Computed values

When YAl₃N₄ (No. 121) is calculated with DFT-HSE06, the atomic volume is 12 Å^3/atom. When Rb2Ag2TiSe4 (C222) is calculated with AM05, the atomic volume is 29 Å^3/atom. When MgSnPBi (No. 24) is calculated with PET-OMAD-S (machine-learned potential), the atomic volume is 30 Å^3/atom. We ran DFT-PBEsol on SnSi₄C₅ (No. 160) and found that its atomic volume is 11 Å^3/atom. We ran DFT-PBEsol on Ca₂N₂Cl (No. 15) and found that its atomic volume is 16 Å^3/atom.